{"formula": "bare Ru(0001) slab", "case": "reaction HfCp(OMe)3 → C8H13HfO3* + H* (by C-H scission; HfCp(OMe)3 = (cyclopentadienyl)trimethoxohafnium) at a full inhibitor layer of acetic acid (bound by AcOH → C2H3O2* + ½ H2; 7.6 per nm²), less one molecule per cell,, 1.57 nm² supercell", "xc": "r²SCAN+rVV10", "partial charge of the reacting Ru atom at the transition state from Bader analysis [e]": 0.11, "partial charge of the reacting C atom at the transition state from Bader analysis [e]": 0.47, "partial charge of the reacting H atom at the transition state from Bader analysis [e]": 0.02}